Formula; Space group; Functional; Result
intermetallic Mg2Pd2CuZn5; No. 127; r²SCAN; "states at the Fermi level per eV per atom of its element (Pd 4d) 0.13; states at the Fermi level per eV per atom of its element (Cu 3d) 0.099; states at the Fermi level per eV per atom of its element (Zn 3d) 0.006"
Fe2NiPt8; C2/m; r²SCAN; "states at the Fermi level per eV per atom of its element (Fe 3d) 0.57; states at the Fermi level per eV per atom of its element (Ni 3d) 0.82; states at the Fermi level per eV per atom of its element (Pt 5d) 0.63"
tantalum vanadium antimonide Ta5VSb2; No. 115; r²SCAN; "states at the Fermi level per eV per atom of its element (Ta 5d) 0.34; states at the Fermi level per eV per atom of its element (V 3d) 0.72; states at the Fermi level per eV per atom of its element (Sb 5s) 0.003; states at the Fermi level per eV per atom of its element (Sb 5p) 0.019"
Ti3NbGe2C2; P3m1; r²SCAN; "states at the Fermi level per eV per atom of its element (Ti 3d) 0.71; states at the Fermi level per eV per atom of its element (Nb 4d) 0.82; states at the Fermi level per eV per atom of its element (Ge 4s) 0.019; states at the Fermi level per eV per atom of its element (Ge 4p) 0.24; states at the Fermi level per eV per atom of its element (C 2p) 0.058"
intermetallic YScMg2; No. 123; r²SCAN; "states at the Fermi level per eV per atom of its element (Y 4d) 1.51; states at the Fermi level per eV per atom of its element (Sc 3d) 1.50"
intermetallic Mg6AgAl2; No. 189; r²SCAN; "states at the Fermi level per eV per atom of its element (Ag 4d) 0.029; states at the Fermi level per eV per atom of its element (Al 3p) 0.65"
intermetallic TiNi4Pt; No. 216; r²SCAN; "states at the Fermi level per eV per atom of its element (Ti 3d) 0.64; states at the Fermi level per eV per atom of its element (Ni 3d) 0.63; states at the Fermi level per eV per atom of its element (Pt 5d) 0.62"
intermetallic Cr3Mn; No. 123; r²SCAN; "states at the Fermi level per eV per atom of its element (Cr 3d) 0.47; states at the Fermi level per eV per atom of its element (Mn 3d) 0.25"
lanthanum zinc silicide La8ZnSi2; No. 12; r²SCAN; "states at the Fermi level per eV per atom of its element (La 5d) 1.04; states at the Fermi level per eV per atom of its element (La 4f) 0.12; states at the Fermi level per eV per atom of its element (Zn 3d) 0.016; states at the Fermi level per eV per atom of its element (Si 3p) 0.24"
Na2AsS2; C2/m; r²SCAN; "states at the Fermi level per eV per atom of its element (As 4s) 0.023; states at the Fermi level per eV per atom of its element (As 4p) 0.19; states at the Fermi level per eV per atom of its element (S 3p) 0.016"
intermetallic BaCu3; No. 166; r²SCAN; "states at the Fermi level per eV per atom of its element (Ba 5d) 0.64; states at the Fermi level per eV per atom of its element (Cu 3d) 0.10"
ScMg3Zr2; C2/m; r²SCAN; "states at the Fermi level per eV per atom of its element (Sc 3d) 1.25; states at the Fermi level per eV per atom of its element (Zr 4d) 1.23"
Ba7Tl3O2; Cmmm; r²SCAN; "states at the Fermi level per eV per atom of its element (Ba 5d) 0.41; states at the Fermi level per eV per atom of its element (Tl 6s) 0.015; states at the Fermi level per eV per atom of its element (Tl 6p) 1.00; states at the Fermi level per eV per atom of its element (O 2p) 0.011"
intermetallic NdPdSn; No. 62; r²SCAN; "states at the Fermi level per eV per atom of its element (Nd 5d) 0.75; states at the Fermi level per eV per atom of its element (Pd 4d) 0.30; states at the Fermi level per eV per atom of its element (Sn 5s) 0.032; states at the Fermi level per eV per atom of its element (Sn 5p) 0.65"
Sc5Sb2As; No. 62; r²SCAN; "states at the Fermi level per eV per atom of its element (Sc 3d) 1.03; states at the Fermi level per eV per atom of its element (Sb 5s) 0.004; states at the Fermi level per eV per atom of its element (Sb 5p) 0.063; states at the Fermi level per eV per atom of its element (As 4s) 0.006; states at the Fermi level per eV per atom of its element (As 4p) 0.055"
intermetallic MoNi6Al; No. 123; r²SCAN; "states at the Fermi level per eV per atom of its element (Mo 4d) 2.01; states at the Fermi level per eV per atom of its element (Ni 3d) 0.62; states at the Fermi level per eV per atom of its element (Al 3p) 0.41"
intermetallic PdAgSn2; No. 164; r²SCAN; "states at the Fermi level per eV per atom of its element (Pd 4d) 0.17; states at the Fermi level per eV per atom of its element (Ag 4d) 0.063; states at the Fermi level per eV per atom of its element (Sn 5s) 0.076; states at the Fermi level per eV per atom of its element (Sn 5p) 0.44"
Zr3Pd3ZnIn2; Amm2; r²SCAN; "states at the Fermi level per eV per atom of its element (Zr 4d) 0.57; states at the Fermi level per eV per atom of its element (Pd 4d) 0.12; states at the Fermi level per eV per atom of its element (Zn 3d) 0.006; states at the Fermi level per eV per atom of its element (In 5s) 0.021; states at the Fermi level per eV per atom of its element (In 5p) 0.29"
hafnium zinc carbide Hf2ZnC; No. 160; r²SCAN; "states at the Fermi level per eV per atom of its element (Hf 5d) 0.95; states at the Fermi level per eV per atom of its element (Zn 3d) 0.018; states at the Fermi level per eV per atom of its element (C 2p) 0.15"
Ba2MgZn4In3; P-4m2; r²SCAN; "states at the Fermi level per eV per atom of its element (Ba 5d) 0.81; states at the Fermi level per eV per atom of its element (Zn 3d) 0.009; states at the Fermi level per eV per atom of its element (In 5s) 0.032; states at the Fermi level per eV per atom of its element (In 5p) 0.63"
intermetallic SrMgAgSn2; No. 119; r²SCAN; "states at the Fermi level per eV per atom of its element (Sr 4d) 0.19; states at the Fermi level per eV per atom of its element (Ag 4d) 0.050; states at the Fermi level per eV per atom of its element (Sn 5s) 0.022; states at the Fermi level per eV per atom of its element (Sn 5p) 0.36"
intermetallic Mg3Pd3Ga; No. 166; r²SCAN; "states at the Fermi level per eV per atom of its element (Pd 4d) 0.20; states at the Fermi level per eV per atom of its element (Ga 4s) 0.18; states at the Fermi level per eV per atom of its element (Ga 4p) 0.57"
rhodium aluminum arsenide Rh5Al2As; No. 55; r²SCAN; "states at the Fermi level per eV per atom of its element (Rh 4d) 1.00; states at the Fermi level per eV per atom of its element (Al 3p) 0.065; states at the Fermi level per eV per atom of its element (As 4s) 0.025; states at the Fermi level per eV per atom of its element (As 4p) 0.15"
La6SeCl8; R-3; r²SCAN+rVV10; "states at the Fermi level per eV per atom of its element (La 5d) 0.84; states at the Fermi level per eV per atom of its element (La 4f) 0.25; states at the Fermi level per eV per atom of its element (Se 4p) 0.050; states at the Fermi level per eV per atom of its element (Cl 3p) 0.031"